| compound | space group | system | theory | remark | equilibrium log₁₀[c_pair/(c_1 c_2)] in dilute solution at 100 °C (c_1 and c_2 for unpaired atoms, all concentrations per host atom) | equilibrium log₁₀[c_pair/(c_1 c_2)] in dilute solution at 400 °C (c_1 and c_2 for unpaired atoms, all concentrations per host atom) |
|---|---|---|---|---|---|---|
| ruthenium | P6₃/mmc | Ti-B pair (Ti on Ru's site and interstitial B), 96 atoms in the defect-free supercell | r2SCAN | not checked against measurements; only an order of magnitude, with no vibrational entropy | 3.2 | 2.3 |
| copper dialuminide | I4/mcm | Mn-O pair (Mn on Cu's site and interstitial O), theta phase, supercell of 96 atoms when defect-free | RPBE on rescaled r²SCAN geometries | not checked against measurements; the functionals find different magnetic states; only an order of magnitude, with no vibrational entropy | 2.5 | 2.0 |